Computed values

Task: estimate the r²SCAN result for an O atom (bonded to 2 In and 1 Zn; 1.73 Å from the defect) at interstitial H (charge -1; as a hydroxyl; nearest metals Zn at 2.6 Å, In at 2.6 Å, In at 2.7 Å, Ga at 3.0 Å and In at 3.4 Å) in amorphous InGaZnO4 (cooled at 270 K/ps) (remark: not checked against measurements; a learned potential made the glass; metals trap two of the electrons, and in HSE06 such forms are almost never as stable as charge +1; without the cell's charged background, about 0.2 eV higher per unit of positive charge; with the core hole its sign may differ).
Answer: initial-state O 1s core-level binding energy shift relative to the O average in the defect-free film -0.57 eV and initial-state contribution to the O 1s binding energy shift, referenced to the same atom with no defect present 0.31 eV

Task: estimate the r²SCAN+rVV10 result for the band of the bend of CH bonded to two C and Hf (mixed with the C-C stretch of CH bonded to two C and Hf; the 3rd highest in wavenumber of 5 such; 2 modes per cell) at the reacting site after the step O-H* + Hf(MeCp)2Me(OMe) → O-Hf(MeCp)2(OMe)* + CH4 on α-cristobalite SiO2(101) with 4.9 single silanols per nm² (1.6 nm² cell) (remark: the product may have lower forms).
Answer: share of the assigned vibration in the band 47 %

Task: estimate the HSE result for Au_{W} in 2H-tungsten diselenide (P63/mmc).
Answer: highest thermodynamically stable charge state 1 e

Q: What does r²SCAN+rVV10 give for the reaction Ru(EtCp)2 → C14H17Ru* + H* (by C-H scission; Ru(EtCp)2 = bis(ethylcyclopentadienyl)ruthenium) at a full inhibitor layer of trimethoxy(propyl)silane (bound by Si(nPr)(OMe)3 → SiC5H13O2* + CH2O* + ½ H2; 2.0 per nm²), less one molecule per cell, on bare Mo(110) (1.54 nm² cell) (remark: not checked against measurements)?
A: The ΔE‡ relative to the separated reactants is -1.73 eV, the energy barrier with respect to the adsorbed state is 0.03 eV, the change in transition-state energy on inhibition, inhibited minus uninhibited, most favourable site on each surface is 1.36 eV and the reaction energy before product desorption, relative to the separated reactants is -2.93 eV.

Task: estimate the r²SCAN+rVV10 result for a 180° ferroelectric domain wall lying in the (11-20) plane of wurtzite Zn0.583Mg0.417O ({11-20} inversion domain boundary, 240 sites, one random draw of the alloy disorder).
Answer: a_single-domain 3.242 angstrom and monodomain lattice parameter c 5.146 angstrom

Q: What does HSE give for Pd_{i} in B-tantalum(V) oxide (remark: a lower state may be missing; less sure for a partly filled d or f shell; the host's gap is unsure; this method missed its lab check)?
A: The (+4/+3) defect level above the top of the valence band is 1.81 eV, the (+4/+3) defect level below the bottom of the conduction band is 2.95 eV, the (+3/+2) defect level above the top of the valence band is 2.06 eV, the (+3/+2) defect level below the bottom of the conduction band is 2.70 eV, the (+2/+1) defect level above the top of the valence band is 2.65 eV and the (+2/+1) defect level below the bottom of the conduction band is 2.11 eV.

Q: What does HSE give for the V_{Si}-B_{Si} associate in silicon (Si) (ground-state structure at each charge state q) (remark: the spin is unsure)?
A: The ΔEf (q = -1, EF = E_VBM) at a hydrostatic volume change ΔV/V0 = -1.5% is -208 meV, the ΔEf (q = -1, EF = E_VBM) at a hydrostatic volume change ΔV/V0 = +1.5% is 178 meV, the strain-induced change in formation energy of the defect in charge state -1 with the Fermi level at the valence band maximum, most favourable orientation, (001) biaxial strain of -2% is -513 meV, the strain-induced change in formation energy of the defect in charge state -1 with the Fermi level at the valence band maximum, most favourable orientation, (001) biaxial strain of +2% is 73 meV, the formation enthalpy change of the defect in charge state -1 with uniaxial loading along [110] to -1% strain, preferred orientation, Fermi energy at the valence-band edge is -183 meV and the formation enthalpy change of the defect in charge state -1 with uniaxial loading along [110] to +1% strain, preferred orientation, Fermi energy at the valence-band edge is 1 meV.

Task: estimate the one-shot HSE06 on r²SCAN+rVV10 orbitals and geometries result for a free-standing (11-20) film of 6 cation layers cut from α (corundum, R-3c) Al2O3 (indexed on a 4.8 × 4.8 × 13.0 Å cell, with 2 × (O replaced by NH) on each face per 36 Å² cell) (remark: this method missed its lab check; sensitive to the arrangement of H; the k-mesh can miss a band edge).
Answer: bulk-referenced ionization potential (average of the two surfaces) 7.45 eV

Task: estimate the RPBE on rescaled PBEsol geometries result for the (221) surface of NiSi2 (fluorite structure, unreconstructed, terrace ending in a whole Si-Ni-Si layer, vicinal to (111), third lowest-energy edge termination in PBEsol at midway chemical potentials, whose least coordinated atom is Si with 4 neighbours, with 1 more Si atom per period than the crystal and its terraces would have) (remark: not checked against measurements).
Answer: surface energy per unit area (chemical potentials midway between the pure elements' limits) 1.17 J m⁻²

Q: What does LC-ωPBE-D3(BJ)/SMD//B3LYP-D4 give for the aqueous cleavage of the Zr-N bond of Zr(OH)3-NHZr(OH)3 (a cluster model of the oxidised surface of a nitride of Zr) by water (3 further explicit waters, in pure water, hydrolysis) (remark: this method missed its lab check; includes the metal's uptake of water; the metal may hold too few waters; forms with a further bridge, which can be much lower, were left out)?
A: The complexation free energy at 25 °C (reactant complex minus separated reactants) is -133.9 kJ mol⁻¹ and the ΔG of the product complex vs. separated reactants (25 °C) is -189.2 kJ mol⁻¹.

Task: estimate the RPBE on r²SCAN geometries result for Ti on Al's site in Al3Sc (Pm-3m) (remark: not checked against measurements).
Answer: heat of solution of titanium (references: bulk Ti and bulk Al) 0.59 eV

Task: estimate the transition-state theory on rev-vdW-DF2//r²SCAN+rVV10 result for the reaction [C2H5S]* + Ru(EtCp)2 → EtCp* + [C2H5S]Ru(EtCp) (Ru(EtCp)2 = bis(ethylcyclopentadienyl)ruthenium) at a full inhibitor layer of diethyl disulfide (bound by Et2S2 → 2 C2H5S*; 2.5 per nm²) on bare Ru(0001) (1.57 nm² cell, gas at 10 Pa) (remark: not checked against measurements; from a constrained structure, not a true saddle; with estimated vibrations).
Answer: log10 of the forward rate constant from the adsorbed state (s⁻¹) at 250 °C -24.1